crystal; space group; case; method; remark; result
orthorhombic TiWAl₂; Cmmm, no. 65; -; MS2; -; "density of states within about 0.2 eV of the Fermi energy 0.539 states/eV per atom; average Fermi velocity 4.378 10⁵ m/s"
tetragonal Sc₂YN₃; I4/mmm, no. 139; -; PET-OMat-S (machine-learned potential); -; "polycrystalline shear modulus in the Voigt-Reuss-Hill approximation 133.6 GPa; Hill-averaged Young's modulus 319.0 GPa; elastic stiffness c11 355.5 GPa; elastic stiffness c12 73.52 GPa; elastic stiffness c13 89.39 GPa; elastic stiffness c33 347.8 GPa"
tetragonal Pt₆GeAl; P4/mmm, no. 123; at p = 1.5 GPa; DFT (PBEsol); -; density of states within about 0.2 eV of the Fermi energy 0.469 states/eV per atom
monoclinic Ca₃Mg₃N₄; P2/m, no. 10; -; DFT (PBE); -; ΔHf -0.7 eV/atom
Ni3Sn3Sb; Cm; -; vdW-DF-C09; -; ΔHf -0.2 eV/atom
tetragonal Sr₂HfSiO₆; P4/mmm, no. 123; at p = 5 GPa; DFT (PBEsol); -; calculated lowest direct bandgap 4.240 eV
alpha-caesium tin bromide; -; under biaxial strain of +2.4% in the (111) plane, other dimensions fixed; PBEsol+SOC; doubtful: the gap is so narrow that the bands may be crossed or inverted; calculated lowest direct bandgap 0.105 eV
Ga4As3Bi; Pmm2; +1.5% biaxial strain in the (001) plane; GFN1-xTB (tight binding); -; atomic volume 28 A^3/atom
tetragonal ordered RbBr₀.₅I₀.₅; P4/mmm, no. 123; -; DFT (PBE); -; atomic volume 48 A^3/atom
trigonal GeBi₃SbSe₇; P3m1, no. 156; -; rVV10; -; "D_calc 6.668 g/cc; mean nearest-neighbour (NN) spacing 2.907 angstrom; unit cell dimension a 4.182 angstrom; c-axis lattice parameter 22.59 angstrom; mean first-shell distance at the Se site 2.982 angstrom"
MoSi7C8; R3m; at 4 GPa; PET-OMAD-S (machine-learned potential); -; atomic volume 10 A^3/atom
tetragonal ordered Ba₀.₅Sr₀.₅ZrO₃; P4/mmm, no. 123; ε_biax = +1.2% in the (001) plane; rigid-ion Morse (force field); -; "elastic strain energy 5.417 meV atom⁻¹; mean biaxial stress (tension positive) 4.800 GPa"
CsCl-type rhodium aluminide; -; -; MACE-MPA-0 (machine-learned potential); without LO-TO splitting; highest phonon wavenumber at q = 0 (without LO–TO splitting) 262 cm^-1
monoclinic ZrSnTe₄; P2/m, no. 10; -; PBE+D3(BJ); -; ΔHf -0.5 eV/atom
Zr2WSiO8; R3m; +0.75% uniaxial strain along [0001]; r2SCAN meta-GGA; -; atomic volume 26 A^3/atom
orthorhombic SrGd₂Tl₂P₄; Pnnm, no. 58; -; PBE+U; -; ΔHf -0.8 eV/atom